Calculated properties

When NiMn3 (Pm-3m, cubic) is calculated with PBEsol (remark: doubtful; without LO-TO splitting), the top optical phonon is 268 cm⁻¹. When LuScSe2O6F2 (Pm) is calculated with LDA, the mean electron mass is 1.93 electron masses. When ScLiK2I2Br4 (I4/m, tetragonal) (-1.5% biaxial strain in the (110) plane) is calculated with r2SCAN, the lattice constant c is 11.72 Å, the density is 3.692 g/cm³, the mean distance to the nearest neighbour is 2.866 Å, the shortest distance from Li to its first shell of neighbours is 2.676 Å, the longest distance from Li to its first shell of neighbours is 2.956 Å and the strain normal to the (110) plane is 1.388 %. When BiPdCa (F-43m, cubic) is calculated with PBEsol, the computed band gap is 0.0 eV. When ScGaRb2O4 (P2/m, monoclinic) is calculated with LDA (remark: doubtful: it includes the strain energy of another functional's geometry), the energy of formation is -2.5 eV per atom. When BiAlKH (P3m1, trigonal) is calculated with HSE06, the lattice constant a is 4.474 Å, the lattice constant c is 6.155 Å, the density is 4.298 g/cm³, the mean distance to the nearest neighbour is 2.198 Å and the mean distance from K to its 3 nearest neighbours is 2.720 Å. When GaCuRhTi (F-43m, cubic) is calculated with PBEsol, the elastic constant C44 is 81.76 GPa and the Poisson's ratio (Hill average) is 0.406. We ran SevenNet-0 (machine-learned potential) on Mg2HgZn5Se8 (P3m1) (remark: without LO-TO splitting) and found that its top optical phonon is 277 cm⁻¹. We ran r2SCAN on BiInO4 (P2/c, monoclinic) (+1.5% biaxial strain in the (001) plane) and found that its energy relative to the unstrained cell is 4.183 meV/atom and its mean in-plane stress, positive in tension is 3.338 GPa. We ran r²SCAN+D3(BJ) on CSe (Pnma, orthorhombic) (at 0.5 GPa) and found that its lattice constant a is 7.859 Å, its density is 3.003 g/cm³, its mean distance to the nearest neighbour is 1.667 Å, its shortest distance from C to its first shell of neighbours is 1.667 Å, its longest distance from C to its first shell of neighbours is 1.667 Å and its change in volume is -7.492 %. We ran r2SCAN on Au6As2O6SeS (R3, rhombohedral) (remark: doubtful) and found that its hole mass (harmonic mean over directions) is 0.934 m_e. When SnCd2Se4 (I-42m, tetragonal) is calculated with TASK, the computed band gap is 2.3 eV. When ZnPt7 (Fm-3m, cubic) is calculated with PBEsol, the lowest optical phonon at the zone centre (negative if imaginary) is 74.90 cm⁻¹, the electron-phonon coupling constant λ is 0.405 and the electrons' mean free path at 300 K is 6.733 nm. When BeZn3S4 (I-42m) is calculated with PET-OMAD-S (machine-learned potential), the energy of formation is -0.9 eV per atom. When Hf2Ti2O (P4/mmm) is calculated with MACE-MPA-0 (machine-learned potential), the bulk modulus is 138 GPa. We ran PBEsol on W2ZrHfGe2 (I4mm, tetragonal) (remark: without LO-TO splitting) and found that its top optical phonon is 256 cm⁻¹.